First-principles data

| formula | symmetry | method | result |
|---|---|---|---|
| GaAs–GaP alloy (15% GaP) doped with Be to 10^19.3 cm⁻³, grown at 720 °C, anion share 0.9 and a hydrogen partial pressure of 10^−1 bar, with a post-growth anneal at 550 °C | - | VASP (PBEsol) | log₁₀ of the free-hole density n_h in cm⁻³ 19.30 |
| BaOs2P2 | I4/mmm, tetragonal | r2SCAN | cell volume per atom 20.2 A^3/atom |